Within DFT-r2SCAN, Ti2Pb2BaO7 [R32, rhombohedral] is found to have a calculated lowest direct energy gap with spin–orbit effects of 3.81 eV.